First-principles data

Compound & Space group & System & Method & Result \\
\hline
rhombohedral LiInO2 (lithium indium oxide) & R-3m, No. 166 & -1.5% uniaxial strain along [0001] & LAK & strain energy per atom 1.013 meV/atom; σ (uniaxial, tension positive) -1.836 GPa \\
WSTe & - & 2D form, -0.5% biaxial strain in its plane & DFT-r2SCAN & strain energy per atom 0.909 meV/atom; mean in-plane 2D stress (positive = tensile) -0.743 N/m \\
rhombohedral AlInZn3O6 & R3m, No. 160 & +2% biaxial strain in the (0001) plane, other dimensions held & DFT (LDA) & strain energy per atom 10.36 meV/atom; half-trace of the in-plane stress tensor (compression negative) 7.070 GPa \\
Pb4GeSeTe4 & R3m & -1.6% biaxial strain in the (0001) plane & DFT-PBEsol & strain energy per atom 3.555 meV/atom; half-trace of the in-plane stress tensor (compression negative) -1.127 GPa \\